Calculated properties

Calculations on tetragonal barium ruthenium germanide BaRu₂Ge₂ (space group I4/mmm) with DFT-r2SCAN yield a crystal density of 7.56 g/cm3, a cohesive energy Ec of 4.99 eV atom⁻¹ and a DOS at EF of 0.37 per eV per atom.
With DFT-PBE, we obtain for LiScAl2 (space group Fm-3m) a net magnetization of 0.0 μ_B/atom.
Calculations on rock-salt titanium(III) nitride (space group Fm-3m) (compare: elements) with RPBE yield a bandgap computed using the RPBE functional of 0.00 eV. In the lab, it shows a band gap of 0 eV (rock-salt (B1), a metal, no gap).
Calculations on C14 Laves phase KAu₂ (space group P6₃/mmc) with DFT-r2SCAN yield an incompressibility of 62 GPa.
Calculations on rhombohedral actinium oxyfluoride (space group R-3m) with r²SCAN+rVV10 yield a crystal density of 8.26 g/cm3 and a cohesive energy Ec of 6.70 eV atom⁻¹. Experimentally, AcOF (CaF2 type, Fm-3m) has a density of 8.28 g/cm³ (X-ray density from lattice constants, X-ray diffraction).
With DFT-r2SCAN, we obtain for tetragonal K₄Tc₂NCl₉ (space group P4/mmm) a computed min. direct gap of 1.36 eV.
With derived from the RPA on formation and cohesion (on PBEsol's orbitals), we obtain for rhombohedral Li₃In₂ intermetallic (space group R-3m) a formation energy per lithium atom in the random phase approximation of -0.53 eV.
With r²SCAN+U+rVV10, we obtain for rhombohedral zinc manganese oxide Zn₃MnO₄ (space group R3m) a mean atomic volume of 12 A^3/atom.